With HSE06+D3(BJ), we obtain for a 2D sheet of TiSe2 (#194) (3 layers) a work function of 5.3 eV.
With r²SCAN+SOC, we obtain for the Hf_Y defect (next to 2 Al and 6 Zn) in Y4Zn3Al (#47) (1 in 16) a mean density of states in a window of roughly ±0.4 eV centred on EF of 0.668 states/eV per atom.
Calculations on the v_U^{×} defect in UAsSb (#129) (24-atom cell, from the pure elements) with GGA-PBEsol yield a formation enthalpy of 3.2 eV.
With MVS, we obtain for Mg2Rh (C2/m) a mean density of states in a window of roughly ±0.4 eV centred on EF of 0.324 states/eV per atom.
With PET-OMAD-S (machine-learned potential), we obtain for Zr4AuIn3 (#123) a mean atomic volume of 21 Å^3/atom.
Calculations on the P_S defect (site 3 of 4) in Cd6ZnS4Se3 (#160) (1 in 12) with r²SCAN yield a lattice parameter along the a axis of 4.167 Å, a cell parameter along the c axis of 72.51 Å, a mean dopant–neighbour distance over the 4 closest atoms of 2.502 Å and a ΔV_atom/V_atom of 0.017 %.
Calculations on a neutral O vacancy (site 6 of 6) in KZnB3O6 (P-1) (44-atom cell) with GGA-PBEsol yield a calculated width of the largest electronic gap close to EF of 3.648 eV and a calculated energy of the lowest unoccupied state relative to the highest occupied state of 3.648 eV.
Calculations on Mg2AuAg (1 1 0) (#225) (6.9 Å film) with WC (remark: doubtful: it includes the strain energy of another functional's geometry) yield a surface energy of 1.0 J m⁻².
Calculations on WPt12 (#204) with MACE-MPA-0 (machine-learned potential) yield a mean atomic volume of 16 Å^3/atom.
With PET-OMAD-S (machine-learned potential), we obtain for TaNbO5 (P4/nmm) a mean atomic volume of 14 Å^3/atom.
With WC, we obtain for Cs3RbCa2H8 (#38) (remark: doubtful: it includes the strain energy of another functional's geometry) a mixing energy relative to Cs2CaH4 and Rb2CaH4 in the I4/mmm structure of 1.998 meV per atom.
With HSE, we obtain for the Zr_Sb^{×} defect in Zr4AlC2Sb (#187) (32-atom cell, from the pure elements) (remark: doubtful: it includes the strain energy of another functional's geometry) a formation enthalpy of 2.1 eV.